diamond cubic Si, Zn–Zn complex (Zn_Si–Zn_Si), charge -1, spin 1/2, about C2h symmetry, nucleus: Si with 4 Si at 2.33 to 2.36 Å, 2.33 Å from the atom with the most spin, mean of 4 alike
functional: DD-PBE0 on HSE06 geometries
remark: probably depends on the cell's size; the isotropic part lacks core polarization
isotropic ²⁹Si hyperfine coupling a: 2.51 MHz
axial ²⁹Si hyperfine coupling b (A∥ = a + 2b): -0.80 MHz